DFT results

Within r2SCAN with HSE06 band edges, Y5Si3 on Si(001), with segregated Ga (remark: this method failed its lab check) is found to have an electron Schottky barrier of 0.19 eV and a hole Schottky barrier of 0.93 eV.